Computed values

Q: What does HSE06 give for LiMgPO$_{4}$ (lithium magnesium phosphate) [R3]?
A: The E$_{form}$ is -2.65 eV/atom.